Cu1 Ir1 Ni6 Ru8 [C2/m]
functional: PET-OMat-S (machine-learned potential)
heat of formation: 0.16 eV/atom